First-principles data

Compound	System	Method	Remark	Infrared intensity (per cell, summed over both in-plane directions) [km/mol]
α-cristobalite SiO2(101) with 4.9 single silanols per nm²	band of the O-H stretch of weakly hydrogen-bonded OH bonded to Si (the lower in wavenumber of 2 such; one mode per cell) at the reacting site before the step O-H* + Hf(MeCp)2Me(OMe) → O-Hf(MeCp)Me(OMe)* + MeCpH, 1.6 nm² cell	GGA-PBEsol	not checked against measurements; rough, from few k-points	540